r2SCAN-D4//ωB97X-D3(BJ) predicts that the gas-phase abstraction Al(CH3CH(CH3)O)(CH3)2 + H → Al(CH3CH(CH3)O)(CH2)(CH3) + H2 (remark: the same calculation in ωB97M-V missed its lab check on activation energies) has an activation enthalpy at 298 K (from separated reactants, doublet path) of 2.0 kJ/mol.

RPBE//r2SCAN+rVV10 gives the reaction PH2* → PH* + H* (decomposition of an adsorbed fragment; the group's H moves to a surface Al atom that is two bonds from its site, and its P atom bonds to a surface As atom that is three or more bonds from its site) at two bonded surface atoms (Al-PH2 and As-H) on otherwise clean AlAs(110) (1.36 nm² cell) (remark: not checked against measurements) a reaction energy of 0.77 eV and a reaction energy (to the product, at the best site found) of 0.46 eV.

LDA predicts that a perovskite superlattice with SrTiO3 and SrHfO3 layered parallel to the (110) plane (alternating 2 and 2 cation planes, zero stress) (remark: not checked against measurements) has an energy relative to 0.5 perovskite SrTiO3 + 0.5 perovskite SrHfO3 of 81.4 meV per formula unit.

optB88-vdW//rev-vdW-DF2 gives HCO adsorbed on Mo(110) precovered with 1.1 PhMe per nm² (surface cell area 1.75 nm²) (remark: the same calculation in rev-vdW-DF2 missed its lab check on clean surfaces; the clean surface's cell may differ in width) a change in adsorption energy from the clean surface (positive if weaker) of -0.01 eV.

ωB97M-V/SMD//B3LYP-D4 gives the second transition state in the aqueous oxidation of the Ge-Ge bond of Ge(OH)F2-GeH3 (a cluster model of germanium) by HO2⁻ (3 further explicit waters, etchant at 1 mol/L, multistep oxidation; at this point: Ge-O forms and O-O breaks) (remark: probably too high, as this functional overestimates saddles with a long O-O bond) a Ge-Ge Wiberg bond order (bond to the leaving group) of 0.07, an intrinsic atomic orbital charge on the central Ge of 1.06 e, an intrinsic atomic orbital charge on the leaving Ge of 0.80 e and a Ge-O Wiberg bond order (forming bond) of 0.46.

r2SCAN gives C at the coincidence interface of Ir(111) with O-terminated α-quartz SiO2(0001) (one solute atom per 0.83 nm², matched at 13:4 surface cells, rotated by 13.9°, SiO2 strained by -0.4% and -0.4%) (remark: this method missed its lab check; an idealized interface, with no sites tried inside the SiO2; the partner has distorted; may depend strongly on the coverage; the fracture surfaces are metastable; the bare oxygen-rich face may have a lower form) a Rice-Wang change in the work of separation per solute atom (negative if embrittling) (solute on the Ir fracture surface) of 0.45 eV and a change in the work of separation per area (solute on the Ir fracture surface) of 0.09 J/m².

LAK on r2SCAN geometries predicts that a Zn atom (bonded to 4 O; 3.06 Å from the defect) at an O vacancy (charge 0; the missing O was bonded to 1 In, 2 Ga and 1 Zn; nearest metals In at 1.6 Å, Ga at 1.6 Å, Ga at 2.7 Å, Zn at 3.1 Å and Ga at 3.2 Å) in amorphous multicomponent oxide with In, Ga and Zn cations in a mole ratio of 3:2:1 (remark: such values missed their lab check; a learned potential made the glass; the structure isn't a minimum in HSE06) has a quadrupole coupling C_Q of ⁶⁷Zn of 39.1 MHz.

PBEsol on HSE06 geometries predicts that the H interstitial complexed with a Mg dopant on an Al site in theta-Al2O3 (charge +1, spin 1/2, on the Al site with 6 O at a mean 1.93 Å, about C1 symmetry, nucleus: Al with 4 O at 1.73 to 1.83 Å, 1.83 Å from the atom with the most spin) (remark: HSE06, which gave the structure, may spread the hole too far; the isotropic part lacks core polarization) has an isotropic ²⁷Al hyperfine coupling a of -14.1 MHz and an axial ²⁷Al hyperfine coupling b (A∥ = a + 2b) of 0.64 MHz.